Computed values

RbMgPS4 [I222] | r2SCAN+rVV10 | crystallographic density Dx: 2.32 g/cc | decomposition energy ΔEd (compound minus competing phases): 20 meV/atom | crystal binding energy relative to isolated atoms: 3.69 eV per atom
orthorhombic LiSc2CoC4 [Immm] | r2SCAN | crystallographic density Dx: 4.01 g/cc | decomposition energy ΔEd (compound minus competing phases): 110 meV/atom | crystal binding energy relative to isolated atoms: 5.87 eV per atom | total DOS at the Fermi energy: 0.24 per eV per atom
La2NSeF [I-4m2] | r2SCAN | crystallographic density Dx: 6.16 g/cc | decomposition energy ΔEd (compound minus competing phases): 70 meV/atom | crystal binding energy relative to isolated atoms: 5.87 eV per atom
ZnCl2 [Pna21] | rev-vdW-DF2 | crystallographic density Dx: 3.06 g/cc | decomposition energy ΔEd (compound minus competing phases): 5 meV/atom; vs lab value: density 2.98 g/cm³ (δ, calculated from lattice parameters)
hexagonal AuZn5 [P-62m] | r2SCAN | crystallographic density Dx: 9.99 g/cc | decomposition energy ΔEd (compound minus competing phases): 1 meV/atom | crystal binding energy relative to isolated atoms: 1.92 eV per atom | total DOS at the Fermi energy: 0.15 per eV per atom
cubic LuScPtAu [F-43m] | r2SCAN | crystallographic density Dx: 12.97 g/cc | decomposition energy ΔEd (compound minus competing phases): 43 meV/atom | crystal binding energy relative to isolated atoms: 5.45 eV per atom | total DOS at the Fermi energy: 0.60 per eV per atom
monoclinic VSbO4 [P21/m] | r2SCAN+rVV10 | crystallographic density Dx: 4.30 g/cc | decomposition energy ΔEd (compound minus competing phases): 48 meV/atom | crystal binding energy relative to isolated atoms: 5.28 eV per atom; vs lab value: VSbO4 (P42/mnm): density 5980 kg/m³, or 5.98 g/cm³
monoclinic Na2PbMgO4 [P2/m] | PBEsol | crystallographic density Dx: 5.84 g/cc
cubic Li2CaIn [Fm-3m] | r2SCAN | crystallographic density Dx: 3.17 g/cc | decomposition energy ΔEd (compound minus competing phases): -7 meV/atom | crystal binding energy relative to isolated atoms: 2.26 eV per atom | total DOS at the Fermi energy: 0.65 per eV per atom
In2MoS2 [P3m1] | PBEsol | crystallographic density Dx: 6.19 g/cc | total DOS at the Fermi energy: 0.21 per eV per atom
monoclinic PbTeO3 [P21/m] | rev-vdW-DF2 | crystallographic density Dx: 7.38 g/cc | decomposition energy ΔEd (compound minus competing phases): 33 meV/atom; vs lab value: PbTeO3 (plumbotellurite, α, orthorhombic): density 7.2 g/cm³
SrPd [Fm-3m] | r2SCAN | crystallographic density Dx: 5.51 g/cc | crystal binding energy relative to isolated atoms: 3.37 eV per atom | total DOS at the Fermi energy: 0.041 per eV per atom
orthorhombic ScMoB4 [Cmmm] | r2SCAN | crystallographic density Dx: 5.16 g/cc | decomposition energy ΔEd (compound minus competing phases): 131 meV/atom | crystal binding energy relative to isolated atoms: 6.38 eV per atom | total DOS at the Fermi energy: 0.06 per eV per atom
cubic perovskite BaPbO3 | r2SCAN | crystallographic density Dx: 8.24 g/cc | decomposition energy ΔEd (compound minus competing phases): 19 meV/atom | crystal binding energy relative to isolated atoms: 4.57 eV per atom | total DOS at the Fermi energy: 0.10 per eV per atom; vs lab value: density 8.3 g/cm³ (perovskite)
monoclinic CaCo2O4 [P2/m] | r2SCAN+U | crystallographic density Dx: 4.96 g/cc | decomposition energy ΔEd (compound minus competing phases): 76 meV/atom
Be2ThF8 [I-4m2] | r2SCAN | crystallographic density Dx: 4.51 g/cc | decomposition energy ΔEd (compound minus competing phases): 56 meV/atom | crystal binding energy relative to isolated atoms: 5.74 eV per atom
triclinic VNCl4 [P-1] | r2SCAN+D4 | crystallographic density Dx: 2.49 g/cc | decomposition energy ΔEd (compound minus competing phases): 290 meV/atom
monoclinic NiPtP4 [P2/m] | r2SCAN+rVV10 | crystallographic density Dx: 7.03 g/cc | crystal binding energy relative to isolated atoms: 4.78 eV per atom | total DOS at the Fermi energy: 0.10 per eV per atom
orthorhombic LaB2N3 [Cmc21] | r2SCAN | crystallographic density Dx: 4.95 g/cc | crystal binding energy relative to isolated atoms: 6.59 eV per atom
rhombohedral Ba2SrWO6 [R-3] | r2SCAN+rVV10 | crystallographic density Dx: 6.81 g/cc | decomposition energy ΔEd (compound minus competing phases): -33 meV/atom | crystal binding energy relative to isolated atoms: 6.24 eV per atom
cubic Hf3ZrN4 [Pm-3m] | r2SCAN | crystallographic density Dx: 12.16 g/cc | decomposition energy ΔEd (compound minus competing phases): 58 meV/atom | total DOS at the Fermi energy: 0.30 per eV per atom
monoclinic SnGeI4 [P2/m] | vdW-DF-cx | crystallographic density Dx: 5.18 g/cc | decomposition energy ΔEd (compound minus competing phases): 5 meV/atom
RbScBrCl2 [Cmcm] | r2SCAN+rVV10 | crystallographic density Dx: 3.37 g/cc | decomposition energy ΔEd (compound minus competing phases): 9 meV/atom | crystal binding energy relative to isolated atoms: 4.00 eV per atom | total DOS at the Fermi energy: 0.35 per eV per atom
PbSbO2I [Cmcm] | r2SCAN+rVV10 | crystallographic density Dx: 7.49 g/cc | decomposition energy ΔEd (compound minus competing phases): -43 meV/atom | crystal binding energy relative to isolated atoms: 3.87 eV per atom